First-principles data

1. SnGeS2Se2 (Pm), sheet, 3 layers: hybrid DFT (HSE06) (remark: doubtful) ionization potential 5.81 eV
2. GeSiN2O (Cc), H substituting for O, 1 in 6: HSE06@PBE calculated widest gap near the Fermi level 2.311 eV, calculated gap between filled and empty levels 1.423 eV, net spin moment of the cell 1 μB, largest spin moment on one atom 0.188 μB